With r2SCAN+rVV10, we obtain for benzaldehyde adsorbed on amorphous Al2O3 with 7.2 OH per nm² (not dissociated, surface concentration 0.90E14 cm-2) (remark: one small patch, and a learned potential made the glass; the surface is metastable, as it has a lower form) a net charge of the adsorbed species by Bader partitioning of 0.00 e and a change in vacuum level on adsorption of -0.69 eV. With ωB97M-V/C-PCM//B3LYP-D4, we obtain for water-induced rupture of the Ge–Ge bond in the model germanium cluster Ge(GeH3)(OH)2-GeH3 with the aid of HF in aqueous medium (3 more waters included explicitly, 1 mol dm⁻³ etchant, proceeds directly with no adduct) (remark: this method missed its lab check; the change with temperature is unreliable; ωB97M-V's barriers for Ge and SiGe are far above those from measured etch rates) a log10 of the Eyring rate constant per bond (s⁻¹) at 80 °C and 1 M etchant of -13.6. Calculations on antisite nitrogen on the aluminum sublattice in AlN (charge +3, spin 1/2, about Cs symmetry, nucleus: Al with 4 N at 1.88 to 1.91 Å, 4.77 Å from the atom with the most spin, mean of 2 alike) with DD-PBE0 on HSE06 geometries (remark: the isotropic part lacks core polarization) yield a ²⁷Al Fermi contact coupling A_iso of 1.12 MHz and a ²⁷Al dipolar hyperfine coupling b (A∥ = a_iso + 2b) of 0.22 MHz. With LAK on r2SCAN geometries, we obtain for 3C-SiC (F-43m) at a substitutional Sb doping level of 4.5×10²⁰/cm³ (0.926% of C sites) (non-SOC calculation, ordered array of neutral impurities, host at its undoped r2SCAN lattice constants) (remark: not checked against measurements) a rigid-band Fermi level above the CBM of the pristine host at the same electron density of 0.295 eV and a DOS(EF) of the pristine host under equivalent rigid-band electron doping of 2.4e+21 per eV per cm³. Calculations on an O atom (bonded to 3 In and 1 Ga; 3.63 Å from the defect) at an O vacancy (charge +2; the missing O was bonded to 3 In and 1 Ga; nearest metals Ga at 2.1 Å, In at 2.3 Å, In at 2.6 Å, In at 2.6 Å and Ga at 3.3 Å) in amorphous InGaZnO4 of low density (5.53 g/cm³) with LAK on r2SCAN geometries (remark: such values missed their lab check; a learned potential made the glass; includes a lasting rearrangement of the glass) yield a ¹⁷O QCC (C_Q) of 1.50 MHz. Calculations on the reaction Mg(NH2)(g) + e⁻ → Mg⁺(g) + NH2(g) + 2e⁻ with B2GP-PLYP-D3(BJ)//ωB97X-D3(BJ) (remark: not checked against measurements) yield a reaction threshold energy from thermochemistry at 0 K of 9.48 eV. With r2SCAN+rVV10, we obtain for a substrate-free ZrO2 film 3 cation layers thick, cut parallel to the (-111) plane of the monoclinic P21/c crystal (44 Å² surface cell, 4 H2O added to each of the top and bottom faces) (remark: not checked against measurements; some molecules are loosely bound and turn easily; sensitive to the arrangement of H) a ⟨dM–O⟩ for μ_3-O at the higher-E_vac surface of 2.13 Å, a ⟨q_Bader⟩ of O bound to 3 cations at the higher-E_vac surface of -1.32 e, a ⟨dM–O⟩ for μ_4-O at the higher-E_vac surface of 2.19 Å, a ⟨q_Bader⟩ of O bound to 4 cations at the higher-E_vac surface of -1.35 e, a mean bond length of OH with 1 nearest-neighbour cation at the face of higher vacuum energy of 2.17 Å and a mean Bader charge on OH coordinated to 1 cation on the higher-vacuum-level side of -0.70 e. Calculations on the wet-etch step in which aqueous F⁻ breaks the Si-O bond of the SiO2 cluster model Si(OH)F2-OSiH3 (no further explicit waters, etchant at 1 mol/L, associative path) with DLPNO-CCSD(T)/CBS//B3LYP-D4 plus ωB97M-V/SMD solvation (remark: this method missed its lab check; with so few waters the separated reactants lie too high, so the etchant seems too reactive) yield a Gibbs free energy of the reactant complex relative to the separated reactants at 25 °C of -61.7 kJ/mol, a free energy of TS1 (Si–F formation with H transfer) relative to the isolated reactants at 25 °C of -30.9 kJ/mol, a G_rel of the intermediate (adduct, 25 °C, separated reactants as reference) of -97.4 kJ/mol, a Gibbs free energy of TS2 (Si–O bond cleavage with H transfer) relative to the separated reactants at 25 °C of -6.1 kJ/mol and a Gibbs free energy change from the separated reactants to the product complex at 25 °C of -56.3 kJ/mol. With rev-vdW-DF2//r2SCAN+rVV10, we obtain for the etch reaction MnO(s) + 2 Hacac(g) → Mn(acac)2(g) + H2O(g) of bulk MnO (R-3m) (remark: only r2SCAN+rVV10 has a lab check's verdict) a total reaction energy per atom removed of 0.29 eV. With PBEsol on r2SCAN geometries, we obtain for titanium diffusion by exchange with a vacancy in W2N (I41/amd, no. 141) (occupying the W lattice site, associated with a missing W atom) (remark: the same calculation in r2SCAN missed its lab check; may be off by 1 eV or more, as the host rearranges round the W vacancy; the host's order may not be its lowest) an Ea for diffusion at constant cv of 5.09 eV. With HSE06 on r2SCAN+rVV10 geometries, we obtain for a 4-layer stack of MoSe2 in AbA CaC AbA BaB stacking (sites lettered from the bottom, anions in capitals) (remark: not checked against measurements) a valence band edge Ev at the zone centre relative to the vacuum above the top surface of -5.465 eV, a layer 1 contribution to the VBM (layers counted from the bottom) of 9 %, a layer 2 contribution to the VBM (layers counted from the bottom) of 36 %, a layer 3 contribution to the VBM (layers counted from the bottom) of 44 %, a layer 4 contribution to the VBM (layers counted from the bottom) of 12 % and a conduction band minimum at 0.56 of the way along Γ–K relative to the top vacuum level of -3.917 eV. Calculations on a surface Ge atom (bonded to 3 Ge, and to Si of the adsorbate; 0.4 Å below the adsorbate-free surface's top heavy atom) beside reacted SiH2Cl2 (split into ClH2Si (on Ge) and Cl (on Ge)) on bare Ge(100), with buckled dimers (p(2×2)) (coverage 0.78 per nm²) with r2SCAN on r2SCAN+rVV10 geometries (remark: other products may be lower) yield a ground-state partial charge on Ge from Bader analysis of -0.12 e and a net Bader charge of the core-ionized germanium atom, core-hole charge included of -0.63 e. Calculations on one fluorine atom on free-standing single-layer hexagonal BN containing a single boron vacancy (position: landing site) with HSE06-D3(BJ) on r2SCAN+rVV10 geometries yield a size of the largest atomic moment that opposes the main one (in its PAW sphere) of 0.62 μB, a size of the largest atomic moment (in its PAW sphere) of 0.62 μB and a computed Γ–Γ electronic gap with 71 membrane atoms per supercell of 2.94 eV. With r2SCAN meta-GGA, we obtain for the C_i–P_Cu defect pair in Cu (Fm-3m, no. 225) (108-site supercell, pair separation 3.37 Å, 3 common host neighbors, C coordinated by 6 Cu) a P off-site displacement of 0.20 Å. Calculations on gaseous TaCl4(SMe) (name: tetrachloro(methanethiolato)tantalum) with ωB97X-D3(BJ) yield a minimum center–ligand bond length r(Ta–Cl) of 2.278 Å, a longest centre–ligand distance r_max(Ta–Cl) of 2.307 Å, a r(Ta-S) of 2.336 Å, a Cl-Ta-Cl bond angle (min.) of 92 degrees, a largest Cl–Ta–Cl bond angle of 172 degrees and a smallest angle between Ta–Cl and Ta–S bonds at the same Ta atom of 82 degrees. Calculations on polar orthorhombic HfO2 (space group 29) with cation-site Mg at 6.25% and compensating O vacancies on 3.12% of the O sublattice ((001) layer strained biaxially by +2%, random alloy modelled by a single Hf30Mg2O62 SQS, no domain walls, long axis as 1 and polarization direction as 3, fluorite taken as the nonpolar reference) with r2SCAN+rVV10 (remark: not checked against measurements) yield an elastic modulus C44 of 78 GPa, an elastic modulus C55 of 69 GPa and an elastic modulus C66 of 95 GPa. Calculations on a vacancy on the nitrogen sublattice in beta-Si3N4 (charge +1, on the N site with 3 Si at 1.73 Å, atom: N with 3 Si at 1.72 to 1.75 Å, 2.8 Å from the defect) with r2SCAN meta-GGA (remark: the vacancy's electrons may be shared out unevenly) yield a ground-state q_Bader(N) of -2.29 e and a defect-induced change in the Bader charge on nitrogen of 0.02 e. Calculations on an O atom (bonded to 2 In and 1 Zn; 3.58 Å from the defect) at interstitial H (charge -1; as H on metal; nearest metals In at 1.8 Å, In at 1.9 Å, Zn at 2.9 Å, In at 3.0 Å and Zn at 3.4 Å) in indium zinc oxide (amorphous, 2 In per 1 Zn) with HSE06 on r2SCAN geometries (remark: such values missed their lab check; a learned potential made the glass; usually not the lowest form at this charge) yield a ¹⁷O QCC (C_Q) of 5.49 MHz. Calculations on an unsupported (111) film with a thickness of 0.41 nm, made of CoAl (Pm-3m, no. 221) (5 atomic layers, Al-terminated on both sides, T = 300 K, transport along [1-21]) with r2SCAN on rescaled PBEsol geometries (remark: not checked against measurements) yield a ballistic-limit G/W of 5.10 G₀/nm, an area-specific ballistic conductance G_bal/A of 0.971 ×10¹⁵ S/m², a ballistic conductance per unit area relative to bulk of 2.51 and a fraction of bulk conductivity at the same constant scattering time of 1.43. Calculations on molybdenum at the indium position in bixbyite In2O3 (Ia-3, no. 206) (ground-state configuration in each charge state) with r2SCAN meta-GGA (remark: the supercell may bias an open shell's anisotropy; not checked against measurements) yield a minimum dE_f/dε over defect orientations for biaxial tensile strain in the (001) plane, q = +1, EF at the VBM of 36 meV/%, a maximum dE_f/dε over defect orientations for biaxial tensile strain in the (001) plane, q = +1, EF at the VBM of 43 meV/%, a minimum ∂E_form/∂ε over orientations, uniaxial tension along [110] with lateral relaxation, charge state +1, Fermi level at Ev of 2 meV/% and a maximum strain derivative of the defect formation energy over orientations, uniaxial tension along [110], charge state +1, Fermi level at the VBM of 24 meV/%. Calculations on the reaction CCHCHCO* → CHCHC* + CO* on Rh(211) with RPBE//rev-vdW-DF2 (remark: not checked against measurements) yield a ΔE_rxn (species adsorbed separately) of -1.38 eV. Calculations on MoF5 adspecies on the Si termination of Mo3Si(110) with rev-vdW-DF2 (remark: this method missed its lab check; some starts fell apart, so it may be short-lived) yield an Ead (negative = bound) of -2.89 eV and an energy of formation from Mo(s), HF(g) and H2(g) of -3.51 eV. Calculations on the reaction HfCp(NMe2)3 → Hf(C5H5)(NMe2)2* + NMe2* (HfCp(NMe2)3 = (cyclopentadienyl)tris(dimethylamido)hafnium) at a full inhibitor layer of pivalic acid (bound by tBuCOOH → C5H9O2* + ½ H2; 3.8 per nm²) on bare Ru(0001) surface (1.57 nm² supercell) with r2SCAN+rVV10 (remark: not checked against measurements; from a constrained structure, not a true saddle; the inhibitors move aside, over an unknown barrier) yield a saddle-point energy relative to the isolated reactants of 4.44 eV, an ETS − EIS, with the adsorbed state as initial state (IS) of 5.08 eV and a shift of the transition-state energy by the inhibitor, inhibited less uninhibited surface, each at its best site of 6.92 eV. With scalar-relativistic r2SCAN, we obtain for the isolated neutral H–Cr diatomic system (stationary Cr atom bombarded by H at the stated lab energy, classical treatment, repulsive wall only, lowest state found) (remark: not checked against measurements) a nuclear stopping cross section at 102 eV of 2.97 eV Å², a nuclear stopping cross section at 306 eV of 4.05 eV Å², a nuclear stopping cross section at 1019 eV of 4.43 eV Å² and a nuclear stopping cross section at 3058 eV of 3.68 eV Å².